{"compound": "alpha-aluminium oxide", "system": "Nb substituting for Al (NbAl), charge state -1, 3 unpaired electrons, free-carrier scattering neglected, defect concentration 1 × 10²⁰ cm⁻³, directionally averaged", "method": "PBEsol (partly with r2SCAN force constants) + T-matrix and Boltzmann transport", "remark": "the same calculation in r2SCAN missed its lab check on dopants that give free carriers; the defect's scattering is probably a little low; leaves out scattering by the defect's spin or reorientation", "lattice thermal conductivity at 300 K (free paths limited by boundaries to 20 nm) [W/(m K)]": 10.2, "lattice thermal conductivity at 300 K (free paths limited by boundaries to 100 nm) [W/(m K)]": 15.3, "lattice thermal conductivity at 300 K (free paths limited by boundaries to 1000 nm) [W/(m K)]": 21.7}
{"compound": "Ru(C2H5)F4* → Ru(C2H4)F4* + H* on Ru(0001)", "method": "optB88-vdW//rev-vdW-DF2", "remark": "this method puts whole depositions too far uphill", "reaction energy (each species adsorbed separately) [eV]": -0.34}
{"compound": "OH⁻ attack on Ge(SiH3)F2–H (molecular model of SiGe) in water with rupture of the Ge–H bond", "system": "3 additional explicit water molecules, 1 M etchant, associative mechanism", "method": "PBE0-D3(BJ)/SMD//B3LYP-D4", "remark": "this method missed its lab check; the change with temperature is unreliable; rough, as its top isn't a saddle; ωB97M-V's barriers for Ge and SiGe are far above those from measured etch rates", "log10 of the Eyring rate per bond in s⁻¹ (80 °C, 1 mol/L of etchant)": -5.4}
{"compound": "the reaction MoO2Cl2* → MoOCl2* + O* on Mo/N-terminated β-Mo2N(001)", "method": "optB88-vdW//rev-vdW-DF2", "remark": "this method puts whole depositions too far uphill", "reaction energy (each species adsorbed separately) [eV]": 1.08}
{"compound": "SiH2Cl2* → SiH2Cl* + Cl* on Rh(211)", "method": "harmonic transition-state theory on RPBE//rev-vdW-DF2", "remark": "it probably has a faster way to split; the saddle is mainly another motion than the bond's breaking; further bonds break past the saddle; the reactant is unbound in this method, so this means little", "log10 of the forward rate constant in s⁻¹ (200 °C)": 11.9, "log10 of the forward rate constant in s⁻¹ (300 °C)": 12.1, "log10 of the forward rate constant in s⁻¹ (400 °C)": 12.1}
{"compound": "Si3N4 (amorphous, 4.3 NH2 + 4.3 NH per nm²)", "system": "intact adsorbed AlMe3, adsorbed at an areal density of 0.86/nm²", "method": "r2SCAN on r2SCAN+rVV10 geometries", "remark": "one small patch, and a learned potential made the glass; the surface is metastable, as it has a lower form", "shift of the vacuum level by the adsorbate (relative to the adsorbate-free surface) [eV]": 0.95}
{"compound": "Sc-doped rutile TiO2 with 2 Sc replacing Ti and 1 O vacancy per 16 formula units", "system": "lowest-energy configuration found, relaxed to zero stress, space group P1, parent rutile axes with a ≤ b", "method": "DFT (PBEsol)", "remark": "not checked against measurements; the rutile cell can't hold a distortion that may lower it; undoped rutile TiO2 comes out much too soft; includes local shifts around the defects", "mean polar displacement of Ti along a [Å]": 0.041, "mean polar displacement of Ti along b [Å]": 0.041, "mean polar displacement of Ti along c [Å]": 0.013}
{"compound": "gaseous CoS2", "system": "name: cobalt disulfide", "method": "binary-encounter-Bethe (BEB) theory on Hartree-Fock orbitals with an ωB97M-V threshold", "remark": "not checked against measurements; Hartree-Fock's electronic state may differ from DFT's; a ground state's spin is unsure", "total electron-impact ionization cross section at 10 eV [Å²]": 0.167, "total electron-impact ionization cross section at 12 eV [Å²]": 0.921, "total electron-impact ionization cross section at 15 eV [Å²]": 2.74, "total electron-impact ionization cross section at 20 eV [Å²]": 5.17, "total electron-impact ionization cross section at 30 eV [Å²]": 8.10, "total electron-impact ionization cross section at 50 eV [Å²]": 10.1}
{"compound": "tetragonal (P42/nmc) ZrO2 with Y on 12.5% of the cation sites and compensating vacancies on 3.12% of the O sites, with the dopants filling adjacent cation planes in turn, normal to the polar phase's a axis", "system": "fully relaxed Zr28Y4O62 supercell", "method": "HSE06 on r2SCAN+rVV10 geometries", "remark": "not checked against measurements; the polar phase is strongly distorted", "highest filled level relative to the polar Pca21 phase's (aligned at the anions) [eV]": -0.06, "lowest empty level relative to the polar Pca21 phase's (aligned at the anions) [eV]": 0.17}
{"compound": "Ca2Rh5B4", "space_group": "Fmmm", "system": "r2SCAN structure, axes a < b < c", "method": "LAK + Boltzmann transport with a constant mean free path", "remark": "the same calculation in r2SCAN missed its lab check", "ordinary weak-field Hall coefficient at 295 K (negative if electron-like) (field along a) [×10⁻¹⁰ m³/C]": 2.38, "ordinary weak-field Hall coefficient at 295 K (negative if electron-like) (field along b) [×10⁻¹⁰ m³/C]": 7.24, "ordinary weak-field Hall coefficient at 295 K (negative if electron-like) (field along c) [×10⁻¹⁰ m³/C]": 6.33, "ordinary weak-field Hall coefficient at 295 K (negative if electron-like) (averaged over directions) [×10⁻¹⁰ m³/C]": 5.32}
{"compound": "bare NiSi(010), in the setting Pnma, whose b is the shortest axis", "system": "surface Si atom (bonded to 4 Ni, and to C of the adsorbate; 0.1 Å above the adsorbate-free surface's top heavy atom) beside intact adsorbed CF2, coverage 0.89 per nm²", "method": "PBEsol ΔSCF on r2SCAN+rVV10 geometries", "remark": "its lab check passed, but had no case like this; the thin slab distorts; the surface is metastable, as it has a lower form; at best metastable, as a reacted form is lower; a bond of the surface opens", "core-level Si 2p3/2 binding energy (from the Fermi level, calibrated to one measured line) [eV]": 99.33, "core-level Si 2p3/2 binding-energy shift (relative to the substrate's own line) [eV]": -0.43}
{"compound": "gaseous GeH3(NCO)⁻", "system": "doublet, anion of: (isocyanato)germane", "method": "ωB97X-D3(BJ)", "zero-point energy [eV]": 0.890, "lowest harmonic wavenumber [cm-1]": 60, "highest harmonic wavenumber [cm-1]": 2240}
{"compound": "fourth intermediate in the aqueous cleavage of the Si-N bond of Si(NH2)2F-NHSiH3 (a cluster model of silicon nitride) by H3PO4", "system": "2 further explicit waters, etchant at 1 mol/L, associative path; at this point: adduct", "method": "B3LYP-D4/C-PCM", "Si-N distance (bond to the leaving group) [Å]": 1.809}
{"compound": "O vacancy near the amorphous SiO2/amorphous InGaZnO4 interface", "system": "at a depth of 5.6 Å in amorphous SiO2 from interface 2, 2-fold coordinated by Si", "method": "HSE06 hybrid DFT", "remark": "one site in one model; a metastable level; this method missed its lab check; includes rebonding", "vertical level above valence band of amorphous InGaZnO4 (charge +1 to 0) [eV]": 2.78, "relaxation energy after the vertical transition (charge +1 to 0) [eV]": 2.14, "mass-weighted displacement ΔQ between the charge states (+1/0) [amu^½ Å]": 3.3}
{"compound": "bare Pt(111)", "system": "reaction Hacac → acac* + H* (by O-H scission; Hacac = acetylacetone (enol)), 1.07 nm² cell, gas at 10 Pa", "method": "transition-state theory on r2SCAN+rVV10", "remark": "this method missed its lab check on sticking probabilities; assumes that the H is carried off; its electronic state is in doubt", "log10 of the net rate per site in s⁻¹, ignoring competing reactions (150 °C)": 4.4, "log10 of the net rate per site in s⁻¹, ignoring competing reactions (250 °C)": 4.4, "log10 of the net rate per site in s⁻¹, ignoring competing reactions (350 °C)": 4.3, "log10 of the net rate per site in s⁻¹, ignoring competing reactions (450 °C)": 4.3}
{"compound": "polar orthorhombic (Pca21) ZrO2 with 6.25% Ce on the cation sites, the dopants filling adjacent cation planes in turn, normal to the b axis", "system": "stress: 0, cell: Zr30Ce2O64, polarization reversal path: lowest found without constraints, formula units switched: 32", "method": "HSE06 on r2SCAN+rVV10 geometries", "calculated band gap (at the transition state) [eV]": 4.11}